| compound | symmetry | method | remark | result | experiment |
|---|---|---|---|---|---|
| W2Rh3Pt3 | Pm, no. 6 | r2SCAN | metallic, and in good metals electrons carry most of the heat | ratio of bulk modulus to shear modulus 2.77; longitudinal acoustic velocity 5.04 km/s; speed of sound (transverse waves) 2.49 km/s; Debye sound velocity vD 2.79 km/s; θ_Debye 340 K; minimum lattice thermal conductivity 0.93 W/mK | - |
| La3Ag9Al2 | Immm, no. 71 | r2SCAN | - | number of 5d electrons per lanthanum atom in filled states 2.3; occupied La 5d band center relative to the Fermi level -2.20 eV; number of 4f electrons per lanthanum atom in filled states 0.2; occupied La 4f band center relative to the Fermi level -1.86 eV; number of 4d electrons per silver atom in filled states 9.8; occupied Ag 4d band center relative to the Fermi level -5.12 eV | - |
| KTlSiS3 | C2/m, no. 12 | r2SCAN+rVV10 | - | V/N 26.5 Å3/atom | - |
| Ca6CoN5 | P6_3/mcm, no. 193 | r2SCAN | - | effective mass of holes in the a–b plane 2.8 mₑ; c-axis hole effective mass 14 mₑ | - |
| Rb4KAg3F12 | I4/mmm, no. 139 | r2SCAN | - | energy above the convex hull 9 meV per atom; E_coh 3.35 eV atom⁻¹; mass density 4.40 g/cm³ | - |
| MnRhSi | P-62m | r2SCAN | - | real part ε1 of the complex permittivity for 633 nm light 4.5; dielectric loss factor ε″ at 633 nm wavelength 17 | - |
| MnPd3Pt | Cmcm, no. 63 | r2SCAN | - | plasma energy ħω_p 3.81 eV; square root of the mean-square Fermi velocity 2.91 ×10⁵ m/s; ρλ 12.6 ×10⁻¹⁶ Ω m²; lowest Drude plasma frequency 3.27 eV; ωp,max 4.70 eV; resistivity–mean free path product along the best axis 8.96 ×10⁻¹⁶ Ω m² | - |
| Ca16Fe5Ti11O47 | P1, no. 1 | r2SCAN+U | - | nearest-neighbour bond length d(Ti–O) 1.79 angstrom; nearest-neighbour bond length d(Fe–O) 1.84 angstrom; nearest-neighbour bond length d(Ca–O) 2.28 angstrom | - |
| CaCu2Zn2 | I4/mmm, no. 139 | r2SCAN | - | shear modulus of elasticity 21.7 GPa; E 59.3 GPa; Poisson ratio (ν) 0.37; mass density 5.74 g/cm³; bulk modulus 73.1 GPa; universal elastic anisotropy index 0.92 | - |
| La2Rh2H5 | Imma, no. 74 | r2SCAN | - | real part ε1 of the complex permittivity for 633 nm light -0.34; dielectric loss factor ε″ at 633 nm wavelength 6.4 | - |
| K2TlNpF8 | I-4m2, no. 119 | r2SCAN | - | total magnetic moment per atom 0.17 μB per atom | - |
| Tl3Y3NpS8 | R-3m, no. 166 | r2SCAN+rVV10 | - | energy above the convex hull 19 meV per atom; E_coh 5.05 eV atom⁻¹; mass density 5.54 g/cm³; ΔEf with SOC -1.707 eV atom⁻¹ | - |
| TiAgZn4 | P4/mmm, no. 123 | r2SCAN | - | E_f -0.12 eV atom⁻¹ | - |
| Mg7Ag2Zn2 | Imm2, no. 44 | r2SCAN | - | average QTAIM charge of Mg 1.40 e; average QTAIM charge of Ag -2.43 e; average QTAIM charge of Zn -2.46 e | - |
| Ba2YGeTe5 | Cmc21 | r2SCAN+rVV10 | - | average QTAIM charge of Ba 1.42 e; average QTAIM charge of Y 1.87 e; average QTAIM charge of Ge 0.38 e; average QTAIM charge of Te -1.02 e | - |
| Li8PoO6 | R-3 | r2SCAN | - | effective mass of holes in the a–b plane 7.5 mₑ; c-axis hole effective mass 5.2 mₑ | - |
| Na2(OH)Cl | P2_1/m, no. 11 | r2SCAN | - | energy separation ΔE to the next valence band 0.04 eV | - |
| CsCl-type ScCu | - | r2SCAN | - | average volume of scandium atoms by Bader partitioning 11.6 Å³; average volume of copper atoms by Bader partitioning 22.3 Å³ | - |
| LaFe5Al7 | Imm2, no. 44 | r2SCAN | - | total magnetic moment per atom 0.87 μB per atom | LaFe5Al7 (phase not stated): saturation moment per atom = 0.415 μB (iron magnetization per formula unit) |
| TiMnRh2 | Fm-3m, no. 225 | r2SCAN | - | nearest-neighbour bond length d(Mn–Rh) 2.65 angstrom; nearest-neighbour bond length d(Ti–Rh) 2.65 angstrom | - |
| CaRh2O4 | Fd-3m, no. 227 | r2SCAN | - | energy above the convex hull 67 meV per atom; E_coh 5.07 eV atom⁻¹; mass density 5.90 g/cm³ | - |
| C22H30MnN12O8 | P-1, no. 2 | r2SCAN+rVV10 shifted to the HSE06 gap | - | long-wavelength limit of the optical refractive index n∞ 1.68; ε∞ 2.83; n at 589 nm 1.71; long-wavelength Δn 0.242; double refraction for 589 nm light 0.258; νd 35 | - |
| Cs3Nb2Br9 | P63/mmc | r2SCAN+rVV10 | - | Vzz at the Nb nucleus -9.84 ×10²¹ V/m²; niobium electric field gradient (EFG) asymmetry parameter 0.01; Nb quadrupolar coupling constant CQ (absolute value) 76.1 MHz; highest nuclear quadrupole resonance frequency of niobium 12.7 MHz | - |
| Pd5Cu4Au | P4/mmm | r2SCAN | - | bulk modulus K 172 GPa | - |